Simulation summary

* HfWCSi [R3m]: r2SCAN formation enthalpy -0.32 eV atom⁻¹
* ScRhIn5 [P4/mmm]: HSE06 (remark: doubtful: it includes the strain energy of another functional's geometry) formation enthalpy -0.48 eV atom⁻¹
* Ga6AlN2As5 [Cm]: mBEEF (remark: doubtful: it includes the strain energy of another functional's geometry) formation enthalpy -0.32 eV atom⁻¹
* FrKLiAuTe2 [P3m1]: PBEsol formation enthalpy -0.80 eV atom⁻¹
* C3H3BrN2O3 [P21/m]: LDA (remark: doubtful: it includes the strain energy of another functional's geometry) formation enthalpy -0.28 eV atom⁻¹
* Mo2Cu3 [P4/nmm]: MS-PBEl (remark: doubtful: it includes the strain energy of another functional's geometry) formation enthalpy 0.19 eV atom⁻¹
* Bi7SbSe12 [Pm]: PBEsol+D3 (remark: doubtful: it includes the strain energy of another functional's geometry) formation enthalpy -0.35 eV atom⁻¹
* Ag3Cu3Sn2 [Pmmm]: r2SCAN formation enthalpy 0.13 eV atom⁻¹
* YNiAu4 [F-43m]: LDA formation enthalpy -0.24 eV atom⁻¹
* La5LuAs6 [C2/m]: HSE06 (remark: doubtful: it includes the strain energy of another functional's geometry) formation enthalpy -1.79 eV atom⁻¹
* PbO [F-43m]: SevenNet-0 (machine-learned potential) (remark: doubtful: it includes the strain energy of another functional's geometry) formation enthalpy -0.94 eV atom⁻¹; vs lab value: PbO (phase not stated): formation enthalpy -50.8 kcal/mol
* FePdNi [Amm2]: r2SCAN (remark: doubtful: it includes the strain energy of another functional's geometry) formation enthalpy -0.08 eV atom⁻¹
* MnCoPtAl [F-43m]: SevenNet-l3i5 (machine-learned potential) formation enthalpy -0.57 eV atom⁻¹
* SnVS3Se [Pm]: HSE06 (remark: doubtful: it includes the strain energy of another functional's geometry) formation enthalpy -0.63 eV atom⁻¹
* PdPbS4 [P2/m]: r2SCAN+D3(BJ) (remark: doubtful: it includes the strain energy of another functional's geometry) formation enthalpy -0.23 eV atom⁻¹
* GeCSn6 [Cmm2]: AM05 (remark: doubtful: it includes the strain energy of another functional's geometry) formation enthalpy 0.50 eV atom⁻¹
* SrCaTe4 [P4/nbm]: r2SCAN formation enthalpy -1.28 eV atom⁻¹
* W5Cu [P4/mmm]: PBEsol formation enthalpy 0.20 eV atom⁻¹
* CuCr5Se8 [F-43m]: WC (remark: doubtful: it includes the strain energy of another functional's geometry) formation enthalpy -0.48 eV atom⁻¹
* La2ScGaO6 [C2/m]: PBEsol formation enthalpy -3.18 eV atom⁻¹
* Ni2BiSbO8 [Imm2]: PBEsol formation enthalpy -0.95 eV atom⁻¹
* NbMo2S3Se3 [P3m1]: LDA (remark: doubtful: it includes the strain energy of another functional's geometry) formation enthalpy -0.98 eV atom⁻¹
* Sc2FeCo3 [R-3m]: SevenNet-l3i5 (machine-learned potential) formation enthalpy -0.38 eV atom⁻¹
* AlCu6 [C2/m]: MACE-MPA-0 (machine-learned potential) formation enthalpy -0.08 eV atom⁻¹